DFT (r2SCAN) predicts that lanthanum copper manganese germanide (LaCuMnGe₂) in I4̄m2, no. 119 has a magnetic moment of 0.80 μB/atom. hybrid DFT (HSE06) predicts that Ba2MnO2Cl2 in I4/mmm (on the lattice of Sr2MnO2Cl2) has a magnetic moment of 0.71 μB/atom. DFT (LDA) predicts that TiCrN2 in C2/m has a magnetic moment of 0.50 μB/atom. HISS gives CeLiGe in P63/mmc a magnetic moment of 0.34 μB/atom. DFT (LDA) gives molybdenum vanadium telluride (MoVTe₄) in P6̄m2, no. 187 a magnetic moment of 0.13 μB/atom. DFT-PBEsol gives the Cr-Pd-Ni compound CrPdNi₄ in F4̄3m, no. 216 (constrained to the WPdNi₄ lattice) a magnetic moment of 0.27 μB/atom. DFT-PBEsol predicts that the Ti-Mn-Pt compound TiMnPt₂ in I4/mmm, no. 139 has a magnetic moment of 0.81 μB/atom. DFT (LDA) predicts that Rb2CrF5 in P4/mmm (+4.5% biaxial strain in the (001) plane) has a magnetic moment of 0.00 μB/atom.